Calculated properties

According to DFT (PBEsol), Mg-doped rock-salt SrO (1 Mg replacing Sr in 16 formula units) (SG R3m, σij = 0, pseudocubic a ≤ b ≤ c) (remark: the same calculation in PBEsol on the r2SCAN+rVV10 structure missed its lab check) has an a-axis high-frequency permittivity ε∞ of 3.86, an optical dielectric constant along the b axis of 3.86 and an optical permittivity ε∞ along c of 3.86.